First-principles data

Hf2Ta2C3 (space group C2/m), (001) surface, 5.3 Å film by r2SCAN+SOC -> work function 3.89 eV
(0 1 0) Hf3Sc2YN6 surface (space group C2/m), 14.4 Å film by r2SCAN+D3(BJ)+SOC -> work function 2.63 eV